Q: What does DFT (LDA) give for zinc blende Al0.67Sc0.33N with Zn on 4.17% of the cation sites and O on 4.17% of the anion sites (stress-free, one quasi-random Al30Sc16Zn2N46O2 cell) (remark: not checked against measurements)?
A: The ΔE relative to wurtzite is 105.3 meV per formula unit.